Computed values

Formula, Space group, Theory, Plasma frequency maximized over polarization directions [eV], "ħω_p,max − ħω_p,min [eV]"
LiIrSn4, "I4/mcm, No. 140", r2SCAN+rVV10, 3.61, 1.75